DFT results

| formula | space group | functional | result |
|---|---|---|---|
| AlMgKP2 | I-4m2 | LAK | volume 23.5 Å³ per atom |
| BiLi3O4 | I4/mmm | DD-r²SCANH with spin-orbit coupling | excess of the least direct gap over the band gap by DD-r2SCANH 0.25 eV |